Calculated properties

LAK predicts that ordered Ge<sub>0.5</sub>Si<sub>0.5</sub>O<sub>2</sub> [#31] (remark: doubtful: it includes the strain energy of another functional's geometry) has a formation energy of -2.32 eV per atom.
DFT-PBEsol predicts that F<sub>O</sub> in CsO<sub>2</sub> (caesium superoxide) [#139] (doped at 1 in 16, biaxially strained by -2% in the (001) plane) has a density of states within about 0.4 eV of the Fermi level of 1.270 states/eV per atom.
DFT (LDA) predicts that the (0001) surface of InGaO3 [R-3] (14.0 Å film) has an ionization potential of 6.41 eV.
PBE+D3 predicts that ordered In<sub>0.5</sub>Al<sub>0.5</sub>P<sub>0.5</sub>Sb<sub>0.5</sub> [#25] has a calculated widest gap near the Fermi level of 0.295 eV and a calculated gap between filled and empty levels of 0.295 eV.
DFT-r2SCAN predicts that Fe (elemental iron) [#225] (remark: doubtful) has a density of states within about 0.4 eV of the Fermi level of 1.575 states/eV per atom.
DFT-r2SCAN gives the (100) facet of stishovite (silicon(IV) oxide) [#136] (12.7-Å-thick slab) an electron affinity of 3.35 eV. In the lab, SiO2 (phase not stated) shows an electron affinity of 0.9 eV.
LDA+U gives the (001) facet of karrooite (magnesium dititanate) [#63] (15.0-Å-thick slab) an ionization potential of 6.20 eV.
WC predicts that Re (rhenium) [#194] has a volume of 14.6 Å³ per atom.
DFT-PBEsol predicts that the (11-20) facet of SnGe<sub>2</sub>SeTe<sub>2</sub> [#156] (8.5-Å-thick slab) (remark: doubtful: it includes the strain energy of another functional's geometry) has a surface energy of 0.37 J/m².
DFT (LDA) gives Se<sub>P</sub> (4-fold site) in MoP<sub>2</sub> (molybdenum diphosphide) [#36] (1 out of 24) a density of states within about 0.4 eV of the Fermi level of 0.186 states/eV per atom.
optB86b-vdW gives monoclinic hafnium(IV) oxide [#14] a calculated widest gap near the Fermi level of 3.981 eV and a calculated gap between filled and empty levels of 3.981 eV. Experimentally, HfO2 (P21/c) has a band gap of 5.8 eV (monoclinic).
DFT-PBE gives the (001) facet of PdTe<sub>2</sub> (palladium ditelluride) [#205] (10.0-Å-thick slab) a mean distance to the nearest neighbour of 2.726 Å, a distance between the film's outermost nuclei of 8.526 Å and a shortest distance between two atoms of 2.710 Å.